Simulation summary

Formula & System & Theory & Remark & Result \\
\hline
H$_{3}$PO$_{4}$-mediated Si–O bond hydrolysis in Si(OH)$_{3}$–OSiH$_{3}$ (SiO$_{2}$ cluster model) in water & 3 extra explicit H2O, [etchant] = 1 M, associative pathway & ωB97M-V/SMD//B3LYP-D4 & this method missed its lab check; the change with temperature is unreliable & free energy of activation ΔG$_{act}$ (80 °C, max. rise from reactants or any prior minimum) 97.2 kJ/mol; common logarithm of the transition-state theory (TST) rate per bond per second in 1 molar etchant at 80 °C -1.5; free energy of activation ΔG$_{act}$ (160 °C, max. rise from reactants or any prior minimum) 115.6 kJ/mol; common logarithm of the transition-state theory (TST) rate per bond per second in 1 molar etchant at 160 °C -1.0 \\
Si-Si oxidation step for Si in HCl/H$_{2}$O$_{2}$/H2O solution (cluster model: SiH$_{2}$(SiH$_{3}$)-SiH$_{3}$) & concerted oxidation pathway, 3 extra explicit waters, 1 mol L⁻¹ pre-associated etchant & ωB97M-V/SMD//B3LYP-D4 & this method missed its lab check; the change with temperature is unreliable & free energy of activation ΔG$_{act}$ (80 °C, max. rise from reactants or any prior minimum) 152.7 kJ/mol; log10 of the Eyring rate constant per bond (s⁻¹) at 80 °C and 1 M preassociated etchant -9.7 \\
the aqueous cleavage of the Si-O bond of Si(CH3)3-OCH2CH3 by water & 3 further explicit waters, in pure water, direct path with no adduct & ωB97M-V/SMD//B3LYP-D4 & this method missed its lab check; the change with temperature is unreliable & free energy of activation ΔG$_{act}$ (80 °C, max. rise from reactants or any prior minimum) 154.6 kJ/mol; log10 of the Eyring rate constant per bond (s⁻¹) in pure water at 80 °C -10.0; free energy of activation ΔG$_{act}$ (160 °C, max. rise from reactants or any prior minimum) 169.0 kJ/mol; log10 of the Eyring rate constant per bond (s⁻¹) in pure water at 160 °C -7.4 \\
the aqueous cleavage of the Si-N bond of SiF3-NHSiH3 (a cluster model of silicon nitride) by HF2⁻ & no further explicit waters, etchant at 1 mol/L, associative path & ωB97M-V/SMD//B3LYP-D4 & this method missed its lab check; the change with temperature is unreliable; with so few waters the separated reactants lie too high, so the etchant seems too reactive; ωB97M-V's Si-N barriers are far below those from measured etch rates & free energy of activation ΔG$_{act}$ (80 °C, max. rise from reactants or any prior minimum) 40.5 kJ/mol; common logarithm of the transition-state theory (TST) rate per bond per second in 1 molar etchant at 80 °C 6.9 \\
Si–O bond cleavage in Si(OSiH$_{3}$)$_{2}$(OH)-OH (a cluster model of SiO$_{2}$) by HF in aqueous solution & 3 extra explicit H2O, [etchant] = 1 M, associative pathway & ωB97M-V/SMD//B3LYP-D4 & this method missed its lab check; the change with temperature is unreliable & free energy of activation ΔG$_{act}$ (80 °C, max. rise from reactants or any prior minimum) 66.9 kJ/mol; common logarithm of the transition-state theory (TST) rate per bond per second in 1 molar etchant at 80 °C 3.0 \\
the aqueous cleavage of the Si-N bond of Si(OH)3-NH2 (a cluster model of silicon nitride) by F⁻ & 4 further explicit waters, etchant at 1 mol/L, associative path & ωB97M-V/SMD//B3LYP-D4 & this method missed its lab check; the change with temperature is unreliable; ωB97M-V's Si-N barriers are far below those from measured etch rates & free energy of activation ΔG$_{act}$ (80 °C, max. rise from reactants or any prior minimum) 53.1 kJ/mol; common logarithm of the transition-state theory (TST) rate per bond per second in 1 molar etchant at 80 °C 5.0 \\
the aqueous cleavage of the Si-Br bond of SiH(SiH3)2-Br (a cluster model of silicon after a halogen's etch) by F⁻ & 3 further explicit waters, etchant at 1 mol/L, associative path & ωB97M-V/SMD//B3LYP-D4 & this method missed its lab check; the change with temperature is unreliable; rough, as its top isn't a saddle & free energy of activation ΔG$_{act}$ (80 °C, max. rise from reactants or any prior minimum) 42.6 kJ/mol; common logarithm of the transition-state theory (TST) rate per bond per second in 1 molar etchant at 80 °C 6.6 \\
bond-breaking attack by two HF on the Si–O bond of the low-k SiOCH model cluster Si(CH$_{3}$)$_{3}$–OSiH$_{3}$ in water & 3 additional explicit water molecules, 1 M preassociated etchant, direct pathway without adduct formation & ωB97M-V/SMD//B3LYP-D4 & this method missed its lab check; the change with temperature is unreliable & free energy of activation ΔG$_{act}$ (80 °C, max. rise from reactants or any prior minimum) 99.1 kJ/mol; log10 of the Eyring rate constant per bond (s⁻¹) at 80 °C and 1 M preassociated etchant -1.8 \\
aqueous Si-H bond oxidation with AcOOH as the oxidant in the Si(GeH$_{3}$)$_{2}$(SiH$_{3}$)-H cluster used to model SiGe & oxidation by a one-step mechanism, 1 mol dm⁻³ etchant, 3 explicit water molecules added & ωB97M-V/SMD//B3LYP-D4 & this method missed its lab check; the change with temperature is unreliable; B3LYP-D4 and ωB97M-V disagree, so the saddle may be misplaced; probably too high, as this functional overestimates saddles with a long O-O bond & free energy of activation ΔG$_{act}$ (80 °C, max. rise from reactants or any prior minimum) 149.8 kJ/mol; common logarithm of the transition-state theory (TST) rate per bond per second in 1 molar etchant at 80 °C -9.3 \\
the aqueous cleavage of the Si-N bond of Si(NH2)2F-NHSiH3 (a cluster model of silicon nitride) by OH⁻ & 3 further explicit waters, etchant at 1 mol/L, associative path & ωB97M-V/SMD//B3LYP-D4 & this method missed its lab check; the change with temperature is unreliable; ωB97M-V's Si-N barriers are far below those from measured etch rates & free energy of activation ΔG$_{act}$ (80 °C, max. rise from reactants or any prior minimum) 62.2 kJ/mol; common logarithm of the transition-state theory (TST) rate per bond per second in 1 molar etchant at 80 °C 3.7 \\
Ge–Si scission in SiGe by F⁻(aq) with NH$_{4}$⁺(aq) (cluster model: Ge(SiH$_{3}$)(OH)$_{2}$-SiH$_{3}$) & associative route in 1 M pre-associated etchant with 3 extra explicit solvent waters & ωB97M-V/SMD//B3LYP-D4 & this method missed its lab check; the change with temperature is unreliable; ωB97M-V's barriers for Ge and SiGe are far above those from measured etch rates & free energy of activation ΔG$_{act}$ (80 °C, max. rise from reactants or any prior minimum) 146.3 kJ/mol; log10 of the Eyring rate constant per bond (s⁻¹) at 80 °C and 1 M preassociated etchant -8.8 \\
the aqueous cleavage of the B-F bond of [B(OH)F2-F]⁻ by water & 3 further explicit waters, in pure water, dissociative path & ωB97M-V/SMD//B3LYP-D4 & this method missed its lab check; the change with temperature is unreliable; rough, as its top isn't a saddle & free energy of activation ΔG$_{act}$ (80 °C, max. rise from reactants or any prior minimum) 98.3 kJ/mol; log10 of the Eyring rate constant per bond (s⁻¹) in pure water at 80 °C -1.7; free energy of activation ΔG$_{act}$ (160 °C, max. rise from reactants or any prior minimum) 108.9 kJ/mol; log10 of the Eyring rate constant per bond (s⁻¹) in pure water at 160 °C -0.2 \\
Ge–O bond cleavage in Ge(OH)$_{3}$-OGe(OH)$_{3}$ (a cluster model of GeO$_{2}$) by Cl⁻ in aqueous solution & 3 extra explicit H2O, [etchant] = 1 M, associative pathway & ωB97M-V/SMD//B3LYP-D4 & this method missed its lab check; the change with temperature is unreliable & free energy of activation ΔG$_{act}$ (80 °C, max. rise from reactants or any prior minimum) 82.2 kJ/mol; common logarithm of the transition-state theory (TST) rate per bond per second in 1 molar etchant at 80 °C 0.7 \\
neutral hydrolysis of the Si–N bond in SiH(NH$_{2}$)$_{2}$-NHSiH$_{3}$ (a cluster model of H-rich nitride or polysilazane) in aqueous solution & microsolvated by 3 additional waters, in pure water, associative channel & ωB97M-V/SMD//B3LYP-D4 & this method missed its lab check; the change with temperature is unreliable; ωB97M-V's Si-N barriers are far below those from measured etch rates & free energy of activation ΔG$_{act}$ (80 °C, max. rise from reactants or any prior minimum) 83.6 kJ/mol; log10 of the Eyring rate constant per bond (s⁻¹) in pure water at 80 °C 0.5; free energy of activation ΔG$_{act}$ (160 °C, max. rise from reactants or any prior minimum) 96.5 kJ/mol; log10 of the Eyring rate constant per bond (s⁻¹) in pure water at 160 °C 1.3 \\
aqueous oxidation of the Si-Si bond of Si(SiH3)(CH3)(OH)-SiH3 (a cluster model of silicon with carbon) by HO2⁻ & with 3 extra water molecules treated explicitly, 1 mol L⁻¹ etchant, oxidation via a multistep mechanism & ωB97M-V/SMD//B3LYP-D4 & this method missed its lab check; the change with temperature is unreliable & free energy of activation ΔG$_{act}$ (80 °C, max. rise from reactants or any prior minimum) 36.9 kJ/mol; common logarithm of the transition-state theory (TST) rate per bond per second in 1 molar etchant at 80 °C 7.4 \\
aqueous cleavage of the Si-O bond of SiF3-OPO(OH)2 (a cluster model of phosphosilicate glass) by HF with H3O⁺ & associative route in 1 M pre-associated etchant with 3 extra explicit solvent waters & ωB97M-V/SMD//B3LYP-D4 & this method missed its lab check; the change with temperature is unreliable & free energy of activation ΔG$_{act}$ (80 °C, max. rise from reactants or any prior minimum) 31.3 kJ/mol; log10 of the Eyring rate constant per bond (s⁻¹) at 80 °C and 1 M preassociated etchant 8.2 \\